Calculated properties

compound; space group; system; method; result; measured
BaB6; Pm-3m; -; MS0; computed HOMO-LUMO gap 0.117 eV; -
Ga₂B₃P₅; No. 44; neutral B vacancy (site 2 of 2), 30-atom supercell; DFT (LDA); computed HOMO-LUMO gap 0.000 eV; -
In₆AlAs₆Sb; No. 160; neutral As vacancy (site 2 of 6), 42-atom supercell; r²SCAN+rVV10; computed HOMO-LUMO gap 0.000 eV; -
Al₇N₂As₅; No. 8; Si atom occupying an Al lattice site (site 4 of 4), site fraction 1/14; DFT (LDA); computed HOMO-LUMO gap 0.000 eV; -
hexagonal ZnIn₂S₄; No. 164; Cl atom occupying a S lattice site (site 1 of 4), site fraction 1/24; rev-vdW-DF2; computed HOMO-LUMO gap 0.000 eV; -
ZrPdSi; No. 62; Ga atom occupying a Si lattice site, site fraction 1/8; r²SCAN+SOC; computed HOMO-LUMO gap 0.000 eV; -
chalcopyrite CuAlTe₂; -; Re atom occupying a Cu lattice site, site fraction 1/10; DFT-PBEsol; "computed HOMO-LUMO gap 0.000 eV; computed width of the largest electronic gap close to E_F 0.208 eV"; undoped CuAlTe2 (I-42d): band gap = 2.06 eV
AgInSe2; R-3m; Hg substituting for In, 1 in 7; DFT-HSE06; computed HOMO-LUMO gap 0.000 eV; -
InAlB4N6; P3m1; Ge substituting for B (site 1 of 4), 8.33% Ge; AK13; computed HOMO-LUMO gap 0.000 eV; -
ordered Cd₀.₂Hg₀.₈S₀.₅Se₀.₅; No. 8; -; DFT-PBEsol; computed HOMO-LUMO gap 0.000 eV; -
In2AlPSb2; P3m1; neutral In vacancy (site 2 of 4), 48-atom cell; DFT-PBEsol; computed HOMO-LUMO gap 0.000 eV; -
Mg₂Pb₅S₇; No. 12; neutral S self-interstitial, 42-atom supercell; DFT (LDA); computed HOMO-LUMO gap 0.186 eV; -
CrMoF₆; No. 148; vanadium atom occupying a Mo lattice site, site fraction 1/4; DFT-r2SCAN; computed HOMO-LUMO gap 0.515 eV; -
Mg₈O₂AsS₅; No. 9; mid pair; DFT-r2SCAN; computed HOMO-LUMO gap 0.897 eV; -
juangodoyite Na2CuC2O6; P21/c; -; DFT-HSE06; "computed HOMO-LUMO gap 3.739 eV; largest single-site spin moment (m_max) 0.745 μB"; -
stannite Cu₂ZnSnS₄; -; C atom occupying a Zn lattice site, site fraction 1/4; DFT-HSE06; computed HOMO-LUMO gap 0.000 eV; -